r2SCAN+rVV10 predicts that tetragonal KSrSb (P4/nmm) has a mass per unit volume of 3.18 g cm⁻³, a formation energy with respect to competing phases of 65 meV atom⁻¹ and an atomisation energy per atom of 2.81 eV per atom.
r2SCAN predicts that cubic VFeRuSi (F-43m) has a mass per unit volume of 8.04 g cm⁻³, a formation energy with respect to competing phases of 38 meV atom⁻¹, an atomisation energy per atom of 5.54 eV per atom and an electronic DOS g(EF) of 0.50 per eV per atom.
r2SCAN+rVV10 predicts that monoclinic Cu3BO3 (copper(I) borate) (C2/m) has a mass per unit volume of 4.39 g cm⁻³ and an atomisation energy per atom of 5.02 eV per atom.
r2SCAN predicts that tetragonal La2FeNiSi2 (P4/nmm) has a mass per unit volume of 6.08 g cm⁻³, a formation energy with respect to competing phases of 59 meV atom⁻¹, an atomisation energy per atom of 5.02 eV per atom and an electronic DOS g(EF) of 0.81 per eV per atom.
r2SCAN+rVV10 predicts that tetragonal MgRu3Sb3 (P-4) has a mass per unit volume of 8.62 g cm⁻³, a formation energy with respect to competing phases of 204 meV atom⁻¹, an atomisation energy per atom of 4.40 eV per atom and an electronic DOS g(EF) of 0.44 per eV per atom.
r2SCAN predicts that trigonal Al2C (P-3) has a mass per unit volume of 2.83 g cm⁻³, a formation energy with respect to competing phases of 54 meV atom⁻¹, an atomisation energy per atom of 5.05 eV per atom and an electronic DOS g(EF) of 0.09 per eV per atom.
r2SCAN gives CsCl-type RhZn (spin-unpolarized) a mass per unit volume of 10.50 g cm⁻³, an atomisation energy per atom of 3.89 eV per atom and an electronic DOS g(EF) of 0.467 per eV per atom.
r2SCAN predicts that hexagonal ThIr3B2 (P6/mmm) has a mass per unit volume of 16.49 g cm⁻³, a formation energy with respect to competing phases of 15 meV atom⁻¹, an atomisation energy per atom of 7.36 eV per atom and an electronic DOS g(EF) of 0.30 per eV per atom.
r2SCAN+rVV10 gives monoclinic SiTeS4 (P21/c) a mass per unit volume of 3.14 g cm⁻³, a formation energy with respect to competing phases of 50 meV atom⁻¹ and an atomisation energy per atom of 3.60 eV per atom.
r2SCAN predicts that cubic ZrPt3 has a mass per unit volume of 17.27 g cm⁻³, an atomisation energy per atom of 6.79 eV per atom and an electronic DOS g(EF) of 0.109 per eV per atom.
r2SCAN predicts that orthorhombic BaTaAg (Cmmm) has a mass per unit volume of 7.74 g cm⁻³, a formation energy with respect to competing phases of 88 meV atom⁻¹, an atomisation energy per atom of 4.38 eV per atom and an electronic DOS g(EF) of 0.84 per eV per atom.
r2SCAN+U predicts that triclinic GaTi3O6 (P-1) has a mass per unit volume of 4.19 g cm⁻³, a formation energy with respect to competing phases of 34 meV atom⁻¹ and an electronic DOS g(EF) of 0.09 per eV per atom.
r2SCAN predicts that orthorhombic Ba2NbAs3 (Pnma) (spin-unpolarized) has a mass per unit volume of 5.11 g cm⁻³ and an atomisation energy per atom of 4.31 eV per atom.
r2SCAN gives monoclinic Mg4Hf2TaV2N9 (C2/m) a mass per unit volume of 7.72 g cm⁻³, a formation energy with respect to competing phases of 64 meV atom⁻¹, an atomisation energy per atom of 5.87 eV per atom and an electronic DOS g(EF) of 0.04 per eV per atom.
r2SCAN gives GdZrO4 (P-1) a mass per unit volume of 6.23 g cm⁻³, a formation energy with respect to competing phases of 95 meV atom⁻¹ and an atomisation energy per atom of 6.87 eV per atom.
r2SCAN+U gives orthorhombic NiPd2O3 (Pnma) a mass per unit volume of 7.54 g cm⁻³ and a formation energy with respect to competing phases of 35 meV atom⁻¹.
r2SCAN+U predicts that Li3Mn(CO3)3 (Ama2) has a mass per unit volume of 2.56 g cm⁻³ and a formation energy with respect to competing phases of 63 meV atom⁻¹.
In the lab, Bi2O3 (P21/c) shows a cohesive energy of 1735.6 kJ/mol (298 K, standard enthalpy of atomisation). In the lab, Bi2O3 (monoclinic, P21/c) shows a density of 9200 kg/m³. r2SCAN predicts that monoclinic Bi2O3 (bismuth(III) oxide) (Cm) has a mass per unit volume of 9.78 g cm⁻³, a formation energy with respect to competing phases of 48 meV atom⁻¹ and an atomisation energy per atom of 3.85 eV per atom.
r2SCAN+rVV10 predicts that RhTaMoO7 (P1) (no spin) has a mass per unit volume of 7.28 g cm⁻³ and an atomisation energy per atom of 6.17 eV per atom.
r2SCAN+rVV10 gives orthorhombic MnSi2Bi (Cmcm) a mass per unit volume of 7.44 g cm⁻³, a formation energy with respect to competing phases of 397 meV atom⁻¹, an atomisation energy per atom of 3.72 eV per atom and an electronic DOS g(EF) of 0.39 per eV per atom.
r2SCAN+U+rVV10 gives Nb2VO7 (P4/mmm) a mass per unit volume of 4.61 g cm⁻³ and a formation energy with respect to competing phases of 196 meV atom⁻¹.
r2SCAN gives triclinic GaHf2O4 (P1) a mass per unit volume of 8.96 g cm⁻³, a formation energy with respect to competing phases of 90 meV atom⁻¹, an atomisation energy per atom of 7.02 eV per atom and an electronic DOS g(EF) of 0.06 per eV per atom.
r2SCAN+rVV10 predicts that HfNb2O7 (Pnma) has a mass per unit volume of 6.46 g cm⁻³, a formation energy with respect to competing phases of 24 meV atom⁻¹ and an atomisation energy per atom of 7.20 eV per atom.
r2SCAN+rVV10 predicts that tetragonal CuInAlTe4 (P4/nmm) has a mass per unit volume of 6.30 g cm⁻³, a formation energy with respect to competing phases of 164 meV atom⁻¹, an atomisation energy per atom of 3.15 eV per atom and an electronic DOS g(EF) of 0.27 per eV per atom.